| formula | space group | method | result |
|---|---|---|---|
| triclinic Li3BiO(OH)4·2H2O | P-1, #2 | r²SCAN+rVV10 | hole eff. mass (9° from bc-plane normal) 2.7 m0; hole effective mass m$_h$* at 9° from [010] 6.5 m0; hole effective mass perpendicular to the ab plane 36 m0 |
| KCaBeF5 | C2/c | DFT-r2SCAN | hole effective mass m$_h$* at 8° to the [10−1] axis 9.5 m0; hole effective mass along [101] 23 m0 |
| C$_6$H$_{12}$ClNO$_2$ | P2$_1$, no. 4 | r²SCAN+rVV10 | hole effective mass along the b axis 4.5 m0; hole effective mass m$_h$* at 11° to the [10−1] axis 6.0 m0; hole effective mass m$_h$* at 16° to the [101] axis 23 m0 |
| Ba3Mn2Ge4O14 | C2 | r²SCAN+U | hole effective mass along the b axis 2.0 m0 |
| HgInSBr | P3m1, no. 156 | r²SCAN+rVV10 | m* of holes parallel to the (001) plane 4.5 m0; m$_h$* (∥ c) 0.23 m0 |
| NaHg$_2$TcO$_4$ | I-4m2, no. 119 | r²SCAN+rVV10 | m* of holes parallel to the (001) plane 0.61 m0; m$_h$* (∥ c) 0.76 m0 |
| K2PdS2 | Immm | DFT-r2SCAN | hole effective mass along the a axis 0.73 m0; hole effective mass along the b axis 3.9 m0; m$_h$* (∥ c) 25 m0 |
| C$_9$H$_7$BrO$_2$ | P1, no. 1 | r²SCAN+rVV10 | hole effective mass m$_h$* at 20° to the [1−10] axis 6.9 m0; hole effective mass m$_h$* at 16° to the [110] axis 7.5 m0; hole effective mass at 4° from the normal to the ab plane 38 m0 |
| CsAgPuCl$_6$ | P-31c, no. 163 | r²SCAN+rVV10 | m* of holes parallel to the (001) plane 14 m0 |
| C8H5FeNO2S | P21/m | r²SCAN+rVV10 | m$_h$* (∥ c) 5.2 m0 |
| K$_2$CaZr(C$_2$O$_4$)$_4$·8H$_2$O | I-4, no. 82 | r²SCAN+rVV10 | m* of holes parallel to the (001) plane 4.9 m0; m$_h$* (∥ c) 29 m0 |
| La$_2$Zr$_2$O$_7$ | Cmc2$_1$, no. 36 | DFT-r2SCAN | m$_h$* (∥ c) 3.1 m0; hole effective mass along the b axis 12 m0; hole effective mass along the a axis 18 m0 |
| Cs3TbEr2S6 | C2/m | r²SCAN+rVV10 | hole effective mass along the a axis 0.69 m0; hole effective mass along the b axis 0.69 m0; hole effective mass perpendicular to the ab plane 4.9 m0 |
| ordered GeTe$_{0.75}$Se$_{0.25}$ | P2/c, no. 13 | r²SCAN+rVV10 | hole effective mass at 14° from the normal to the ab plane 0.052 m0; hole eff. mass (14° from a) 0.074 m0; hole effective mass along the b axis 0.32 m0 |
| CsTlTcF6 | P42nm | DFT-r2SCAN | m* of holes parallel to the (001) plane 44 m0; m$_h$* (∥ c) 23 m0 |
| KRu(PO$_4$)$_2$ | P-1, no. 2 | DFT-r2SCAN | hole eff. mass (6° from bc-plane normal) 1.2 m0; hole effective mass m$_h$* at 5° from [010] 3.0 m0 |
| KEuPSe$_4$ | Pnma, no. 62 | r²SCAN+rVV10 | hole effective mass along the b axis 31 m0 |
| BaBi$_6$O$_4$(AsO$_4$)$_4$ | P-1, no. 2 | DFT-r2SCAN | hole eff. mass (13° from a) 3.3 m0; hole effective mass at 8° from the normal to the ac plane 7.5 m0; valence-band hole effective mass at an angle of 10° to c 9.3 m0 |
| double perovskite Y$_2$CoRuO$_6$ | - | r²SCAN+U | hole effective mass along the b axis 1.7 m0; hole eff. mass (6° from a) 22 m0 |
| CaBrCl | P21/m | r²SCAN+rVV10 | hole eff. mass (6° from a) 0.64 m0; hole effective mass along the b axis 2.1 m0; hole effective mass at 6° from the normal to the ab plane 6.7 m0 |
| ordered Ag$_2$Te$_{0.75}$Se$_{0.25}$ | P1, no. 1 | DFT-r2SCAN | hole effective mass at 17° from the normal to the ac plane 0.46 m0; hole eff. mass (19° from bc-plane normal) 0.70 m0; valence-band hole effective mass at an angle of 12° to c 1.7 m0 |
| Ag$_2$ZnI$_4$ | I-42m, no. 121 | r²SCAN+rVV10 | m* of holes parallel to the (001) plane 0.95 m0; m$_h$* (∥ c) 1.1 m0 |
| Cd5(BO3)3Cl | Cm | DFT-r2SCAN | hole eff. mass (11° from bc-plane normal) 2.8 m0; hole effective mass along the b axis 15 m0; valence-band hole effective mass at an angle of 11° to c 17 m0 |
| CsCdAsBr$_6$ | P312, no. 149 | r²SCAN+rVV10 | m* of holes parallel to the (001) plane 12 m0; m$_h$* (∥ c) 12 m0 |